Computed values

HSE06 gives Sn2GeSi3N8 (space group #160) a theoretical largest energy gap near the Fermi level of 2.851 eV and a theoretical energy gap between occupied and unoccupied states of 2.851 eV.

r²SCAN+D4 predicts that a neutral vacant Na site (Va_Na) (site 1 of 2) in Na2TlSbI6 (space group #146) (30-atom supercell) (remark: doubtful: the moment doesn't fit the electron count, so bands are partly filled on this k-mesh) has a theoretical largest energy gap near the Fermi level of 1.812 eV and a theoretical energy gap between occupied and unoccupied states of 0.000 eV.